Computed values

When the complex formed by antisite Si on the C sublattice and interstitial F (Si(C)–F(i)) in 4H-carborundum (4H host, h site of the C sublattice, 0 charge state, spin-1/2, near-Cs symmetry) is calculated with r2SCAN on HSE06 geometries (remark: this charge is never the stable one), the net spin on all the C atoms is 0.32 electrons, the net spin on all the F atoms is 0.07 electrons and the net spin on all the Si atoms is 0.61 electrons.